GGA-PBE predicts that CsAgH4SO5 (Cm, #8) has a mh* (harmonic average over directions) of 4.949 mₑ.
GGA-PBE gives KLaZr2O6 (Amm2) a mh* (harmonic average over directions) of 1.473 mₑ.
revPBE+D3(BJ) predicts that MgCd3Zn4O8 (P3m1, #156) has a mh* (harmonic average over directions) of 0.433 mₑ.
PW91 gives Zn2SeS (P3m1, #156) a mh* (harmonic average over directions) of 0.334 mₑ.
r²SCAN predicts that cubic BaSnO3 (Pm-3m) (remark: doubtful) has a mh* (harmonic average over directions) of 1.033 mₑ.
GGA-PBEsol gives an isolated sheet of WSSe (uniaxial Δa/a0 = +1%, with a the shortest lattice vector) a mh* (harmonic average over directions) of 0.419 mₑ, a strain energy Es of 1.066 meV per atom and a 2D uniaxial stress σ (positive in tension) of 1.316 N/m.
PBE+D3 gives potassium aurate(III) (Cmcm, #63) (-2% uniaxial strain parallel to [001]) (remark: doubtful) a mh* (harmonic average over directions) of 2.823 mₑ.
GGA-PBE predicts that copper antimony disulphide (C2/c, #15) (remark: doubtful) has a mh* (harmonic average over directions) of 0.935 mₑ.
SCAN predicts that BaSrHf2O6 (P4/mmm, #123) (+2.4% shear deformation between [110] and [001]) (remark: doubtful) has a mh* (harmonic average over directions) of 1.268 mₑ.
GLLB-SC predicts that scheelite-type NaO4I (I4_1/a, #88) (remark: doubtful) has a mh* (harmonic average over directions) of 5.905 mₑ.
GGA-PBE predicts that Ga7PAs6 (R3m, #160) (-2.4% (0001) biaxial strain) has a mh* (harmonic average over directions) of 0.085 mₑ, a strain energy Es of 13.67 meV per atom and a mean in-plane stress σ∥ (positive = tensile) of -3.961 GPa.
r²SCAN gives an isolated sheet of BaBrI (remark: doubtful) a mh* (harmonic average over directions) of 1.439 mₑ.